r2SCAN gives ordered In0.2Ga0.8P (space group Cm) (in the InGa4As5 lattice) a calculated minimum direct band gap of 1.036 eV.